DFT results

## Ca$_{2}$CoC$_{2}$N$_{2}$ in C2/c, Cu substitutional on Co, 1 of 4 replaced
GGA-PBEsol results
remark: doubtful: it relaxed to a cell whose proportions differ from the given one's by over 8%
substitution energy E$_{sub}$: 1.78 eV